At the optB86b-vdW on r2SCAN geometries level, Ti interstitial migration in tantalum nitride (space group P6̄m2, no. 187) (remark: not checked against measurements; a lower path may be missing) shows a barrier to migration parallel to the (001) plane of 2.09 eV, an upper bound on the barrier to 3D long-range migration, E_m of 2.51 eV and an E_sol of Ti at the highest saddle point (μ_Ti = E_bulk) of 12.73 eV.

At the r²SCAN level, As interstitial migration in α-calcium fluoride (path: the lowest for long-range travel within one plane, charge -1) (remark: not checked against measurements) shows a migration energy barrier of 0.11 eV.